Simulation summary

Compound, Functional, V/N [Å3/atom]
chalcopyrite LiInTe2, r2SCAN, 33.4